Simulation summary

formula & space group & method & CBM effective mass [mₑ] \\
\hline
Sr$_{2}$BiSbO$_{6}$ & #14 & r²SCAN & 0.47 \\
Ca4GeS5 & I4/mmm & r²SCAN & 0.24 \\
Si$_{2}$O$_{3}$ & #167 & r²SCAN & 1.37 \\
CaAgSb & Pnma & r²SCAN & 0.54 \\